Simulation summary

| Formula | System | Functional | Remark | Initial-state O 1s binding energy relative to the average for oxygen in the defect-free film [eV] | Initial-state ΔBE(O 1s) vs. the same atom without the defect [eV] |
|---|---|---|---|---|---|
| a-InGaZnO₄ | O atom (bonded to 3 In; to 3 In and 1 Ga without the defect; 3.51 Å from the defect) at interstitial H (charge -1; as a hydroxyl; nearest metals Zn at 2.4 Å, Ga at 2.4 Å, Zn at 2.5 Å, In at 2.7 Å and In at 2.8 Å) | r²SCAN | not checked against measurements; a learned potential made the glass; metals trap two of the electrons, and in HSE06 such forms are almost never as stable as charge +1; without the cell's charged background, about 0.2 eV higher per unit of positive charge; with the core hole its sign may differ | -0.29 | -0.29 |